| Compound | Space group | Method | Mean on site force constant (Ca) [N/m] | Mean on site force constant (Ni) [N/m] | Mean on site force constant (Pt) [N/m] | Mean on site force constant (O) [N/m] |
|---|---|---|---|---|---|---|
| Pt3NiCaO8 | R-3m, rhombohedral | r2SCAN+U | 102 | 177 | 707 | 246 |